With r²SCAN with HSE06's shift, we obtain for a-Al₀.₃₈La₀.₃₄Hf₀.₂₈O₁.₄₃N₀.₁₄ (remark: a learned potential made the glass) a calculated Tauc gap of 4.658 eV and a refractive index at 633 nm of 1.988.
Calculations on amorphous Ge33As25Te42 with r²SCAN with HSE06's shift (remark: a learned potential made the glass; this method failed a lab check: Tauc gap, between like materials) yield a calculated Tauc gap of 0.466 eV.
With r²SCAN+rVV10, we obtain for amorphous Sb23Ga17Se60 (remark: a learned potential made the glass; this method failed its lab check; its conductivities tend to be low) a 600 K thermal conductivity by the Allen-Feldman (AF) method of 0.182 W/(m·K).
With r²SCAN+rVV10, we obtain for a-Te₅₈Ge₄₂ (remark: a learned potential made the glass; this method failed its lab check; its conductivities tend to be low) a thermal conductivity at 300 K from Allen-Feldman theory of 0.166 W/(m·K) and a thermal diffusivity α at 300 K of 0.128 mm²/s.
With HSE, we obtain for Cd replacing Al in a-Al₂₅Hf₁₂.₅O₆₂.₅ (site-averaged) (remark: this method missed its lab check; a learned potential made the glass; only 1 of 6 sites gave a value) a vertical transition level (-1 → 0) relative to the valence band maximum of 0.02 eV and a vertical transition level (-1 → 0), depth below the conduction band minimum of 5.86 eV.
Calculations on a-Si₀.₅₃B₀.₄₇O₀.₉₈N₀.₅₃ with r²SCAN with HSE06's shift (remark: a learned potential made the glass) yield a calculated Tauc gap of 5.151 eV and a refractive index at 633 nm of 1.660.
With r²SCAN+rVV10, we obtain for a-In₂₀Te₈₀ (remark: a learned potential made the glass) a density ρ of 5.73 g/cm3.
Calculations on amorphous Ta87Te13 oxide with r²SCAN+rVV10 (remark: a learned potential made the glass) yield a harmonic heat capacity at 100 K of 0.133 J g⁻¹ K⁻¹, a harmonic heat capacity at 150 K of 0.192 J g⁻¹ K⁻¹, a harmonic heat capacity at 200 K of 0.238 J g⁻¹ K⁻¹, a harmonic heat capacity at 250 K of 0.273 J g⁻¹ K⁻¹, a harmonic heat capacity at 300 K of 0.299 J g⁻¹ K⁻¹ and a harmonic heat capacity at 400 K of 0.334 J g⁻¹ K⁻¹.